DFT results

Within r2SCAN meta-GGA, Y3Gd5O12 [I212121, No. 24] is found to have a ρ_calc of 6.69 g cm⁻³, an energy relative to the most stable decomposition products of 0 meV per atom and a cohesive energy per atom of 7.11 eV atom⁻¹.
Experimentally, Bi2PbS4 (Pnma) has a density of 7.04 g/cm³ (galenabismuthite, 298 K, specific gravity). Within r2SCAN meta-GGA, galenobismutite (Bi2PbS4) is found to have a ρ_calc of 6.84 g cm⁻³, an energy relative to the most stable decomposition products of -1 meV per atom and a cohesive energy per atom of 3.22 eV atom⁻¹.
Pr2PdGa7 [P-4m2] was studied in DFT (PBEsol), where its ρ_calc equals 7.65 g cm⁻³, its energy relative to the most stable decomposition products equals 29 meV per atom and its DOS at EF equals 0.35 per eV per atom.
Within r2SCAN meta-GGA, LaNiSi2 [Cmcm] is found to have a ρ_calc of 5.84 g cm⁻³, an energy relative to the most stable decomposition products of -25 meV per atom and a DOS at EF of 0.41 per eV per atom.